Computed values

Compound; Theory; Remark; Adatom adsorption energy, E_ads = E(slab+atom) − E(slab) − E(atom) [eV]
single Pt adatom on single-layer MoS2 with its in-plane lattice constant expanded by 1.5% in both directions; rev-vdW-DF2; the same calculation in r2SCAN+rVV10 missed its lab check on metal adatoms; -3.188
one Ti adatom on strained Mo(110) (ε_xx = ε_yy = +3%); r2SCAN+rVV10; this method missed its lab check on metal adatoms; -4.855
lone Pt adatom on the H-terminated 4H-SiC(0001) surface, one H per top-layer Si; rev-vdW-DF2; "the same calculation in r2SCAN+rVV10 missed its lab check on metal adatoms; it has partly or wholly broken a bond of the surface"; -4.201
a single C adatom on Os(0001); DFT (PBEsol); not checked against measurements; -8.261
a single Mn adatom on monolayer 1T-PtSe2; DFT (PBEsol); "the same calculation in r2SCAN+rVV10 missed its lab check on metal adatoms; the adatom is metastable, as it's lower once it enters or rearranges the surface"; -2.664
Y/θ-TaN(0001) (single adatom, clean Ta-terminated surface); r2SCAN+rVV10; "this method missed its lab check on metal adatoms; the program warned about an electronic state; the slab's magnetism may be an artefact"; -5.501
Sn adatom on single-layer 1T-PtS2; r2SCAN+rVV10; this method missed its lab check on metal adatoms; -1.720
Os monomer on Ni(100); r2SCAN+rVV10; this method missed its lab check on metal adatoms; -6.203
isolated Si adatom on fully H-terminated diamond(111), one H per top C atom; rev-vdW-DF2; not checked against measurements; -0.505
lone W adatom on a coherently strained 2 ML W overlayer on Ta(110); DFT (PBEsol); "the same calculation in r2SCAN+rVV10 missed its lab check on metal adatoms; the added element's arrangement is assumed"; -7.535
single Ag adatom on bare α-quartz SiO2(0001), closed by siloxane bridges; HSE06+D3(BJ)//r2SCAN+rVV10; the same calculation in r2SCAN+rVV10 missed its lab check on metal adatoms; -0.259
lone P adatom on W-terminated WC(0001) with nothing else adsorbed; RPBE; not checked against measurements; -5.183
a single Pd adatom on monolayer h-BN; rev-vdW-DF2; the same calculation in r2SCAN+rVV10 missed its lab check on metal adatoms; -1.129
a single Mo adatom on monolayer 1T-SnS2; HSE06+D3(BJ)//r2SCAN+rVV10; the same calculation in r2SCAN+rVV10 missed its lab check on metal adatoms; -4.324
lone Zn atom adsorbed on H-covered Si(100)-2×1 (two H per dimer, one on each Si atom); HSE06+D3(BJ)//r2SCAN+rVV10; "the same calculation in r2SCAN+rVV10 missed its lab check on metal adatoms; D3's coefficients switch near this geometry"; -0.461
single Fe adatom on clean ZrN(100); r2SCAN+rVV10; "this method missed its lab check on metal adatoms; the program warned about an electronic state"; -3.105
single Co adatom on clean InAs(110); DFT (PBEsol); "the same calculation in r2SCAN+rVV10 missed its lab check on metal adatoms; a lower site was missed; the adatom is metastable, as it's lower once it enters or rearranges the surface; it lies within the top layers, so is no ordinary adatom"; -3.556
one Au atom on an otherwise adsorbate-free monoclinic HfO2(-111) slab; DFT (PBEsol); the same calculation in r2SCAN+rVV10 missed its lab check on metal adatoms; -1.246
a single S adatom on Zn(0001); RPBE; not checked against measurements; -3.592
a single Hf adatom on Pd(111); RPBE; "the same calculation in r2SCAN+rVV10 missed its lab check on metal adatoms; the slab's magnetism may be an artefact"; -6.830
a single Pt adatom on bare RuO2(110); r2SCAN+rVV10; "this method missed its lab check on metal adatoms; the slab's magnetism may be an artefact"; -3.470
a single Mg adatom on Cu(110); r2SCAN+rVV10; this method missed its lab check on metal adatoms; -2.260
W monomer on Pt(100); DFT (PBEsol); "the same calculation in r2SCAN+rVV10 missed its lab check on metal adatoms; the adatom is metastable, as it's lower once it enters or rearranges the surface"; -8.522
a single W adatom on Ir(111) under 3% of biaxial tension; RPBE; the same calculation in r2SCAN+rVV10 missed its lab check on metal adatoms; -6.699
single F atom adsorbed on monolayer MoSe2; HSE06+D3(BJ)//r2SCAN+rVV10; not checked against measurements; -1.340
Mn monomer on Rh(100); RPBE; the same calculation in r2SCAN+rVV10 missed its lab check on metal adatoms; -3.497